{"formula": "V_O + 2 F near the amorphous SiO₂/amorphous InGaZnO₄ interface, model 2", "case": "5.7 Å into the amorphous SiO2 from interface 1", "xc": "DFT-HSE06", "remark": "one site in one model; not checked against measurements", "F binding energy, positive when bound, referenced to 2 separate F_i 5.4 Å into a-SiO₂, EF at the VBM of a-InGaZnO₄ [eV]": 4.55, "interstitial-F binding energy (positive if bound) relative to 2 separate F_i 5.4 Å into amorphous SiO₂, Fermi energy at the a-InGaZnO₄ gap center [eV]": 7.17, "F binding energy, positive when bound, referenced to 2 separate F_i 5.4 Å into a-SiO₂, EF at the CBM of a-InGaZnO₄ [eV]": 6.51}
{"formula": "O vacancy with added 2 F near the interface of SiO2 on Si(001) (model 2)", "case": "0.2 Å into the amorphous SiO2 from interface 1", "xc": "DFT-HSE06", "remark": "one site in one model; not checked against measurements", "binding energy (positive if bound) relative to 2 separate atoms of interstitial F 5.4 Å into the amorphous SiO2 (Fermi level at the VBM of Si) [eV]": 5.23, "binding energy (positive if bound) relative to 2 separate atoms of interstitial F 5.4 Å into the amorphous SiO2 (Fermi level at mid-gap of Si) [eV]": 4.10, "binding energy (positive if bound) relative to 2 separate atoms of interstitial F 5.4 Å into the amorphous SiO2 (Fermi level at the CBM of Si) [eV]": 2.98}